Computed values

YTiNb$_{2}$S$_{6}$ (yttrium titanium niobium sulfide) (space group P6$_{3}$22) by DFT (r2SCAN) → net moment 0.00 μB per atom
TiTa2O3 (space group P4/mmm) by DFT (r2SCAN) → shear modulus 161 GPa, Young's modulus 403 GPa
MnNi2Pt3 (space group Cmmm), (010) surface by DFT (r2SCAN) → work function 5.02 eV
ordered NiGe$_{0.5}$Si$_{0.5}$ (space group P2$_{1}$/m), slab: large by DFT (r2SCAN) → adsorption energy of H less that of Cl by r2SCAN 0.94 eV
Cu$_{3}$Hg$_{3}$Be$_{3}$Al$_{2}$BTe$_{12}$ (space group I$\bar{4}$) by DFT (r2SCAN) → energy of formation -0.23 eV per atom
Li$_{2}$CaMg$_{4}$Al$_{2}$N$_{6}$ (space group P$\bar{1}$) by DFT (r2SCAN) → density 2.82 g/cm³, energy above competing phases 71 meV/atom, cohesive energy 4.22 eV/atom
Sn$_{3}$Ta$_{7}$O$_{20}$ (tin tantalum oxide) (space group C2/c) by DFT (r2SCAN) → shear modulus 64 GPa, Young's modulus 165 GPa
LiVIr$_{2}$ intermetallic (space group Fm$\bar{3}$m) by r2SCAN+rVV10 → density 14.56 g/cm³, energy above competing phases -88 meV/atom, cohesive energy 5.97 eV/atom, states at Fermi level 0.10 per eV per atom
PtIn intermetallic (space group C2/m), (510) slab by DFT (r2SCAN) → surface energy 1.06 J/m²
AgMg$_{6}$ScS$_{8}$ (silver magnesium scandium sulfide) (space group Fm$\bar{3}$m) by hybrid DFT (HSE06) → theoretical band gap with spin-orbit coupling 3.10 eV, density 3.19 g/cm³, energy above competing phases 23 meV/atom
BaAg$_{2}$SiSe$_{4}$ (space group P3$_{1}$21) by r2SCAN+rVV10 → shear modulus 16 GPa, Young's modulus 43 GPa
Mn$_{2}$Fe$_{3}$Sb$_{4}$ (manganese iron antimonide) (space group C2/m) by DFT (r2SCAN) → largest atomic moment 3.66 μB, magnetisation 0.00 T, size of the spin polarisation at Fermi level 0.00 %, lead of parallel spins over the best other order -12 meV per magnetic atom